First-principles data

Within r2SCAN meta-GGA, AgIn₅ (I4/mcm) (at 3 gigapascals) (remark: doubtful) is found to have a density of states within about 0.4 eV of the Fermi energy of 0.329 states/eV per atom.

Ni5In2 (Cccm) (+3% biaxial strain in the (001) plane) was studied in DFT-LDA, where its density of states within about 0.4 eV of the Fermi energy equals 1.111 states/eV per atom.

Within HSE06 hybrid DFT, Fe₂NiB (I4̄) (+1.5% [100] uniaxial strain) is found to have a density of states within about 0.4 eV of the Fermi energy of 0.320 states/eV per atom, a spin polarisation near the Fermi level of -36.31 % and a maximum local spin moment of 3.156 μB.

Within HSE06 hybrid DFT, MnFeSn (Pnma) is found to have a density of states within about 0.4 eV of the Fermi energy of 0.315 states/eV per atom, a spin polarisation near the Fermi level of -21.67 % and a maximum local spin moment of 3.812 μB.

GeBi₃O₇ (C222₁) (using the SnBi₃O₇ cell parameters) was studied in DFT (PBEsol) (remark: doubtful: the average over energy may be far from the value at the Fermi level itself, and can even change the other way), where its density of states within about 0.4 eV of the Fermi energy equals 0.322 states/eV per atom.

Within DFT-LDA, TaMo₃Se₆Te₂ (P6̄m2) is found to have a density of states within about 0.4 eV of the Fermi energy of 0.269 states/eV per atom.

Within HISS, CoPdAu₂In (P3m1) (-2% [0001] uniaxial strain) is found to have a density of states within about 0.4 eV of the Fermi energy of 0.309 states/eV per atom, a maximum local spin moment of 2.059 μB, an energy relative to the unstrained structure of 4.138 meV atom⁻¹ and a σ_uniaxial (tensile > 0) of -3.645 GPa.

Within OFR2, Ti₂WMoS₈ (Imm2) is found to have a density of states within about 0.4 eV of the Fermi energy of 0.278 states/eV per atom.

Within DFT (PBEsol), Ti₆W₅Al (Immm) (+3% [100] uniaxial strain) is found to have a density of states within about 0.4 eV of the Fermi energy of 1.093 states/eV per atom, an energy relative to the unstrained structure of 6.821 meV atom⁻¹ and a σ_uniaxial (tensile > 0) of 5.247 GPa.

Fe₂Au₅Si (Pbam) was studied in PBEsol+SOC (remark: not the ground state), where its density of states within about 0.4 eV of the Fermi energy equals 0.900 states/eV per atom, its maximum local spin moment equals 2.954 μB and its magnitude of the largest atomic orbital magnetic moment equals 0.052 μB.

Within rev-vdW-DF2, TaSn₃S₄Te₄ (Pm) (using the TaMo₃S₄Te₄ cell parameters) is found to have a density of states within about 0.4 eV of the Fermi energy of 0.482 states/eV per atom.

Within r²SCAN+SOC, Rh₁₀HfGe₅ (Pm) is found to have a density of states within about 0.4 eV of the Fermi energy of 0.456 states/eV per atom.